SevenNet-l3i5 (machine-learned potential) predicts that a neutral aluminum vacancy (V_Al) in AlGa₂Sb₃ (I-4m2) (30-atom supercell at -1% equibiaxial strain parallel to (001), pure elements as reservoirs) has a defect formation energy of 1.13 eV.
MACE-MPA-0 (machine-learned potential) gives a neutral Ge-on-Si antisite (site 2 of 2) in GeSi3O8 (P2/m) (72-atom cell, from the pure elements) a defect formation energy of 2.96 eV.